Rb₂NpI₆ (#148)
functional: r2SCAN+rVV10
magnitude of the Np spin magnetic moment with spin-orbit coupling: 2.99 Bohr magnetons

PuHBrCl (R3m)
functional: r2SCAN+rVV10
magnitude of the Pu spin magnetic moment with spin-orbit coupling: 4.10 Bohr magnetons

Ce₂NiSiI₂ (#156)
functional: r2SCAN+rVV10
magnitude of the Ce spin magnetic moment with spin-orbit coupling: 0.97 Bohr magnetons
magnitude of the Ni spin magnetic moment with spin-orbit coupling: 0.17 Bohr magnetons
total spin magnetic moment with spin-orbit coupling: 1.99 μB per formula unit

MnSbSe₄ (#10)
functional: r2SCAN+rVV10
magnitude of the Mn spin magnetic moment with spin-orbit coupling: 3.31 Bohr magnetons
total spin magnetic moment with spin-orbit coupling: 2.77 μB per formula unit